- BaSrCdSb2 in Cm: PBEsol+D3(BJ) hole mass (harmonic mean over directions) 0.209 m_e, energy of mixing from Ba2CdSb2 and Sr2CdSb2 in the Cmc21 structure 5.254 meV/atom
- GaAsO4 (gallium arsenate) in Cmmm: BLYP hole mass (harmonic mean over directions) 1.374 m_e
- KIn3F4 in Pm: mBJ hole mass (harmonic mean over directions) 0.860 m_e
- Cs2TeBr4I2 in I4/mmm: DFT (LDA) hole mass (harmonic mean over directions) 0.940 m_e
- PbHg2ZnTe4 in P3m1: v2-sregTM hole mass (harmonic mean over directions) 0.216 m_e
- Pb3MgGeTe5 in R3m: DFT-PBEsol hole mass (harmonic mean over directions) 0.119 m_e
- VPb2Br6 in C2/m: DFT-r2SCAN hole mass (harmonic mean over directions) 1.800 m_e, largest spin moment on one atom 2.649 μB
- BeCuGaSe3 in Cm: DFT-PBEsol (remark: doubtful) hole mass (harmonic mean over directions) 0.287 m_e
- ZnPbSSe in P-6m2: GLLB-SC hole mass (harmonic mean over directions) 0.240 m_e
- SbPO4 in Cmcm: r2SCAN+D3(BJ) (remark: doubtful) hole mass (harmonic mean over directions) 0.656 m_e
- BaSrCaAs2 in Cmc21: DFT-PBEsol hole mass (harmonic mean over directions) 0.519 m_e, shear modulus (Hill average) 17.67 GPa, Young's modulus (Hill average) 44.82 GPa, Poisson's ratio (Hill average) 0.268, longitudinal speed of sound in a polycrystal 3.631 km/s
- Mg2Cd3S2Te3 in Imm2: DFT-PBEsol hole mass (harmonic mean over directions) 0.490 m_e, shear modulus (Hill average) 14.41 GPa, Young's modulus (Hill average) 39.05 GPa, Poisson's ratio (Hill average) 0.355, longitudinal speed of sound in a polycrystal 3.695 km/s
- LiYTe2 in R3m: DFT (LDA) hole mass (harmonic mean over directions) 0.988 m_e
- ordered Ge0.9Si0.1 in R3m: MS-B86bl hole mass (harmonic mean over directions) 0.070 m_e
- CsAu2Cl2I in P2_1/m: DFT-r2SCAN (remark: doubtful: two programs disagree under PBEsol) hole mass (harmonic mean over directions) 1.659 m_e
- CsRb2InCl4 in P2/m: SCAN+rVV10 (remark: doubtful) hole mass (harmonic mean over directions) 2.223 m_e